When O vacancy decorated with 2 H atoms near the amorphous Al$_2$O$_3$/amorphous In$_3$GaZn$_2$O$_8$ interface (in the amorphous Al$_2$O$_3$, 0.4 Å away from interface 2) is calculated with HSE06 (remark: one site in one model; a nearby site is lower; a lower state of another sort isn't counted; includes a wider rearrangement of the stack; a lower structure may be missing; not checked against measurements), the E$_B$ (bound if positive) relative to 2 separate interstitial H atoms at 5.8 Å in a-Al$_2$O$_3$, for E$_F$ = E$_{CBM}$(a-In$_3$GaZn$_2$O$_8$) is -0.12 eV.